r²SCAN run on TaMo2C3 (P-6m2, hexagonal) finished: density of states within about 0.4 eV of the Fermi level = 0.379 states/eV per atom
rSCAN run on Mo2TiN3 (P2/m), on the lattice of Zr2TiN3 finished: density of states within about 0.4 eV of the Fermi level = 0.739 states/eV per atom
GGA-PBEsol run on In4Al2NSb5 (P3m1, trigonal) finished: density of states within about 0.4 eV of the Fermi level = 0.162 states/eV per atom
LDA run on KCo2Ga9 (P6/mmm, hexagonal) finished: density of states within about 0.4 eV of the Fermi level = 0.247 states/eV per atom
LDA run on Li7Sn2 (Cmmm, orthorhombic) finished: density of states within about 0.4 eV of the Fermi level = 0.168 states/eV per atom
GGA-PBE run on TiTe2 (Fd-3m, cubic) finished: density of states within about 0.4 eV of the Fermi level = 0.480 states/eV per atom
GGA-PBE run on Ti2YAl3O9 (Cmmm, orthorhombic) finished: density of states within about 0.4 eV of the Fermi level = 0.302 states/eV per atom, spin polarisation near the Fermi level = 94.54 %, largest spin moment on one atom = 0.948 μB
GGA-PBE run on ordered Ta0.25Nb0.75Co2 (R3m, rhombohedral), (0001)-plane biaxial strain: +1% finished: density of states within about 0.4 eV of the Fermi level = 1.575 states/eV per atom, spin polarisation near the Fermi level = -6.72 %, largest spin moment on one atom = 0.339 μB, energy relative to the unstrained cell = 3.211 meV/atom, mean in-plane stress, positive in tension = 4.325 GPa
r2SCAN+SOC run on Ba10InAl10Sb (Pmm2, orthorhombic) finished: density of states within about 0.4 eV of the Fermi level = 0.452 states/eV per atom
LDA run on ordered Sn0.25Ge0.375Si0.375 (Cm, monoclinic), +2.4% [100] uniaxial strain, lateral dimensions fixed finished: density of states within about 0.4 eV of the Fermi level = 0.064 states/eV per atom
r²SCAN run on NbRu2IrO8 (Imm2, orthorhombic) finished: density of states within about 0.4 eV of the Fermi level = 0.463 states/eV per atom
GGA-PBE run on CuCo2S4 (Fd-3m), +1.6% biaxial strain in the (001) plane finished: density of states within about 0.4 eV of the Fermi level = 0.500 states/eV per atom, energy relative to the unstrained cell = 4.335 meV/atom, mean in-plane stress, positive in tension = 2.811 GPa